DFT results

- clean Cu(111) surface, I atom (bonded to C, and to 3 Cu of the surface) of intact adsorbed CF3I, coverage 1.14 per nm²: r²SCAN ΔSCF on r²SCAN+rVV10 geometries (remark: its lab check passed, but had no case like this) BE(I 3d5/2) relative to the Fermi edge with single-line experimental calibration 620.17 eV
- zinc-blende ZnS, point defect C(S): DD-RSH-CAM (+3/+4) CTL above the VBM 0.36 eV, (+3/+4) CTL below the CBM 3.74 eV, (+2/+3) CTL above the VBM 0.72 eV, (+2/+3) CTL below the CBM 3.37 eV, (-2/-1) CTL above the VBM 2.54 eV, (-2/-1) CTL below the CBM 1.56 eV
- HfZrO4 in Pc, monoclinic, Al(Hf)-La(Zr) complex, polar orthorhombic phase, Hf and Zr in alternate (001) planes, charge -2: r2SCAN q_Bader(O) at 3.1 Å from the defect centre (mean of 2 atoms, higher-valued of 2 distinct sets there) -1.34 e, atoms-in-molecules (AIM) charge of one oxygen atom 3.2 Å from the defect's center -1.32 e, atoms-in-molecules (AIM) charge of one oxygen atom 3.4 Å from the defect's center -1.43 e, atoms-in-molecules (AIM) charge of one zirconium atom 3.6 Å from the defect's center 2.64 e, atoms-in-molecules (AIM) charge of one oxygen atom 3.6 Å from the defect's center -1.41 e, atoms-in-molecules (AIM) charge of one oxygen atom 4.0 Å from the defect's center -1.33 e
- gaseous Pt(MeCp)HMe2, name: hydridodimethyl(methylcyclopentadienyl)platinum: ωB97X-D3(BJ) shortest Pt–C bond length (central atom to ligand) 2.055 angstrom, longest Pt–C distance from the central atom to a ligand 2.323 angstrom, Pt(center)–H(ligand) distance 1.545 angstrom, C–Pt–C angle 86 degrees, smallest C–Pt–H valence angle 82 degrees, widest C–Pt–H angle 83 degrees